Simulation summary

r²SCAN gives chalcopyrite BeGeN2 (temperature: 300) a lattice thermal conductivity in its best direction at 300 K by the Boltzmann equation in r2SCAN of 88.37 W/(m K), a mean lattice thermal conductivity with one isotope of each element at 300 K by the Boltzmann equation in r2SCAN of 95.45 W/(m K), a share of the heat-carrying phonons' scattering that is by four-phonon collisions at 300 K by the Boltzmann equation in r2SCAN of 1.2 %, a free path beyond which half of the heat is carried at 300 K by the Boltzmann equation in r2SCAN of 257.9 nm, a lattice thermal conductivity along a at 300 K by the Boltzmann equation in r2SCAN of 74.28 W/(m K) and a lattice thermal conductivity along b at 300 K by the Boltzmann equation in r2SCAN of 74.28 W/(m K).